Computed values

intermediate of the gas-phase ligand exchange Ta(CH3O)5 + SiH3N(CH3)2 → Ta(N(CH3)2)(CH3O)4 + SiH3OCH3, S = 0, new bonds formed and old bonds not yet broken
functional: ωB97X-D3(BJ)
Ta-O distance (bond that the reaction breaks): 2.08 Å
Ta-O Mayer bond order (bond that the reaction breaks): 0.58
Si-N distance (bond that the reaction breaks): 1.85 Å
Si-N Mayer bond order (bond that the reaction breaks): 0.79
Ta-N distance (bond that the reaction forms): 2.28 Å
Ta-N Mayer bond order (bond that the reaction forms): 0.45